Calculated properties

Calculations on the reaction C4H4N* + H2 → pyrrole + H* at a full inhibitor layer of pyrrole (bound by pyrrole → C4H4N* + ½ H2; 3.9 per nm²) on bare TiN(100) surface (A = 1.78 nm², P = 10 Pa) with transition-state theory on optB88-vdW//r2SCAN+rVV10 (remark: r2SCAN+rVV10 missed its lab check on layers' densities and losses; a lower path may exist) yield a log10 of the reverse rate constant in s⁻¹ (250 °C) of 8.6 and a log10 of the reaction probability per collision (250 °C) of -11.2.